Computed values

| formula | space group | case | functional | remark | energy of substitution [eV] |
|---|---|---|---|---|---|
| hcp Mg | P63/mmc | Sn substituting for Mg, 1 in 36 | DFT-LDA | doubtful: it includes the strain energy of another functional's geometry | -0.28 |
| monoclinic PtLa2MgO6 | P21/c | Ca_Mg, 1-in-4 replacement | DFT (PBEsol) | - | 0.06 |
| triclinic MoSnS2Se2 | P1 | Sb_S (site 1 of 4), 1-in-12 replacement | PET-OMat-S (machine-learned potential) | doubtful: it includes the strain energy of another functional's geometry | 0.11 |
| Cd5Hg3S4Se4 | R3m | P substituting for Se (site 2 of 4), 1 in 12 | DFT-LDA | doubtful: it includes the strain energy of another functional's geometry | 1.26 |
| HfTaSe | P4/nmm | Mo substituting for Ta, 1 in 8 | HSE06+D3(BJ) | - | 0.05 |
| rhombohedral Cu2RhBa | R3m | Sr_Ba, 1-in-8 replacement | hybrid DFT (HSE06) | - | 0.00 |
| tetragonal SrHfO3 | I4/mcm | Bi substituting for Hf, 1 in 8 | hybrid DFT (HSE06) | doubtful: it includes the strain energy of another functional's geometry | 9.59 |
| LuAlO3 | Imma | Ge substituting for Al, 1 in 8 | r²SCAN+D3(BJ)-ATM | - | 7.55 |
| YScB4 | P6/mmm | Ca substituting for Y, 1 in 9 | hybrid DFT (HSE06) | - | 1.58 |
| monoclinic V2AgScO7 | C2 | Nb_V, 1-in-6 replacement | DFT (r2SCAN) | - | -0.68 |
| monoclinic ZnSnMg2O4 | Pm | Ga_Sn, 1-in-4 replacement | hybrid DFT (HSE06) | - | -0.17 |
| GeSiC3 | Cm | P substituting for C (site 6 of 6), 1 in 18 | hybrid DFT (HSE06) | - | -0.60 |
| Cu3Au-type Ir3V | - | Mg_V, 1-in-8 replacement | rev-vdW-DF2 | doubtful: it includes the strain energy of another functional's geometry | 0.73 |
| HfTiNiSi2 | I-4m2 | Zr substituting for Hf, 1 in 5 | DFT (r2SCAN) | - | -0.36 |
| monoclinic GaIn2Se3 | C2/m | Si_In (next to 1 In and 3 Se), 1-in-12 replacement | TM | doubtful: it includes the strain energy of another functional's geometry | 1.44 |
| tetragonal InIr2W | P4/mmm | Ag_In, 1-in-8 replacement | SOGGA | - | 0.05 |
| CaZr2TeO8 | Cmmm | Y substituting for Ca, 1 in 4 | r²SCAN+SOC | - | -0.91 |
| monoclinic TaHf2TiSe8 | P2/m | Te_Se (site 2 of 4), 1-in-16 replacement | r²SCAN+D3(BJ) | - | 0.70 |
| monoclinic GaInSSe | C2/m | Ge_Ga, 1-in-6 replacement | PET-OMat-S (machine-learned potential) | doubtful: it includes the strain energy of another functional's geometry | 1.21 |
| rhombohedral Sb2Se2Te | R3m | Ga_Sb (next to 6 Se), 1-in-14 replacement | rVV10 | - | -0.03 |
| orthorhombic ZnNi3Ca2Si4 | C222 | Pt_Ni (4-fold site), 1-in-9 replacement | DFT (r2SCAN) | - | -1.12 |
| orthorhombic Si8CGe7 | Pmm2 | Sb_Si (site 4 of 6), 1-in-16 replacement | hybrid DFT (HSE06) | - | 0.85 |
| tetragonal InCa5 | P4/mmm | Mg_In, 1-in-4 replacement | hybrid DFT (HSE06) | - | 0.79 |
| Au2Cu2Sn | P4/mbm | Al substituting for Sn, 1 in 6 | optB88-vdW | doubtful: it includes the strain energy of another functional's geometry | -0.59 |